First-principles data

crystal; symmetry; method; result
tetragonal SrNiPtSi2; No. 119; DFT-r2SCAN; "states at the Fermi level per eV per atom of its element (Sr 4d) 0.43; states at the Fermi level per eV per atom of its element (Ni 3d) 0.76; states at the Fermi level per eV per atom of its element (Pt 5d) 0.41; states at the Fermi level per eV per atom of its element (Si 3p) 0.42"
SbNS; P21/c; r2SCAN+rVV10; elastic constant (C46) -7.8 GPa
trigonal magnesium bismuthide; -; r2SCAN+rVV10; "mean Bader charge (Mg) 1.53 e; mean Bader charge (Bi) -2.30 e"
orthorhombic Zr2IrSi; No. 38; DFT-r2SCAN; "plasma frequency 3.85 eV; rms Fermi velocity 3.92 ×10⁵ m/s; resistivity times mean free path 14.5 ×10⁻¹⁶ Ω m²; lowest plasma frequency 3.36 eV; highest plasma frequency 4.27 eV; resistivity times mean free path along best axis 13.6 ×10⁻¹⁶ Ω m²"
orthorhombic FeRh6Zn5; No. 71; DFT-r2SCAN; volume 13.3 Å³/atom
tetragonal ScHf2Rh3; No. 123; DFT-r2SCAN; "nearest neighbours (Hf–Rh) 2.77 Å; nearest neighbours (Sc–Rh) 2.84 Å"
tetragonal ScRuSn2; No. 139; DFT-r2SCAN; "field gradient Vzz (Sc) 0.24 ×10²¹ V/m²; field gradient's asymmetry (Sc) 0.00; quadrupole coupling size (Sc) 1.28 MHz; highest NQR line (Sc) 0.274 MHz; field gradient Vzz (Ru) 0.42 ×10²¹ V/m²; field gradient's asymmetry (Ru) 0.00"
triclinic BaCuRuO5; No. 2; DFT-r2SCAN; energy of formation -1.47 eV/atom